- α-cristobalite SiO₂(101) surface with 4.9 single silanol groups per nm², band of the antisymmetric N-C stretch of CH3 bonded to N (mixed with the rock of CH3 bonded to N; 2 modes per cell) at the reacting site after the step O-SiMe3* + SiH(NMe2)3 → O-SiH(NMe2)2* + SiMe3(NMe2) (earlier: SiMe3(NMe2) binds at O-H and loses NMe2 as HNMe2), computational cell 1.6 nm² in area: r2SCAN+rVV10 (remark: not checked against measurements; the product may have lower forms) infrared intensity (per cell, field normal to the surface) 18 km/mol
- (0001)-oriented β-Si₃N₄ with 6.0 NH₂ and 6.0 NH surface species per nm², band of the rock of NH2 bonded to Si (mixed with the antisymmetric Si-N stretch of NH bonded to two Si; the 3rd highest in wavenumber of 3 such; one mode per cell) at the reacting site before the step N-H* + N-Hf(NH2)3* → (N)2Hf(NH2)2* + NH3 (earlier: HfCl4 binds at N-H and loses Cl as HCl, then NH3 replaces the grafted group's Cl with NH2, releasing HCl (three times)), computational cell 1.5 nm² in area: PBEsol (remark: not checked against measurements; less sure, as it couples to atoms that were held; rough, from few k-points) infrared intensity (per cell, summed over both in-plane directions) 82 km/mol
- pristine Si(100) in the p(2×2) asymmetric-dimer structure, band of the rock of CH3 bonded to Si (the 3rd highest in wavenumber of 3 such; one mode per cell) at the reacting site after the step SiMe3(NMe2) → SiMe3* + NMe2*, computational cell 1.2 nm² in area: PBEsol (remark: not checked against measurements; the product may have lower forms) infrared intensity (per cell, field normal to the surface) 0.0 km/mol
- clean (0001) surface of ruthenium, band of the antisymmetric C-H stretch of CH3 bonded to C (4 modes per cell) at the reacting site after the step ZnEt* → Zn* + Et* (earlier: ZnEt2 dissociates at its bond to Et), computational cell 1.0 nm² in area: r2SCAN+rVV10 (remark: not checked against measurements; the product may have lower forms) infrared intensity (per cell, field normal to the surface) 8.3 km/mol
- hydroxylated α-Al₂O₃(0001) slab bearing 15.3 bridging OH per square nanometer of surface, band of the Al-O stretch of OH bonded to two Al and Hf (mixed with the Al-O stretch of OH bonded to two Al; one mode per cell) at the reacting site after the step O-H* + O-Hf(OH)3* → (O)2Hf(OH)2* + H2O (earlier: HfCl4 binds at O-H and loses Cl as HCl, then H2O replaces the grafted group's Cl with OH, releasing HCl (three times)), computational cell 1.4 nm² in area: r2SCAN+rVV10 (remark: not checked against measurements; the product may have lower forms; less sure, as it couples to atoms that were held) infrared intensity (per cell, field normal to the surface) 0.8 km/mol
- a-InGaZnO₄ (6.9 OH/nm²), band of the bend of OH bonded to Ga and In (the highest in wavenumber of 3 such; one mode per cell) at the reacting site before the step O-H* + O-AlMe2* → (O)2AlMe* + CH4 (earlier: AlMe3 monomer binds at O-H and loses Me as CH4), computational cell 1.2 nm² in area: r2SCAN+rVV10 (remark: not checked against measurements; one small patch, and a learned potential made the glass; noisy force constants) infrared intensity (per cell, field normal to the surface) 6.0 km/mol
- bare Rh(111), band of the antisymmetric C-H stretch of CH3 bonded to N (2 modes per cell) at the reacting site before the step NMe2* + H* → HNMe2 (earlier: HNMe2 dissociates at a bond to H), 1.0 nm² cell: rev-vdW-DF2 (remark: not checked against measurements) infrared intensity (per cell, field normal to the surface) 0.0 km/mol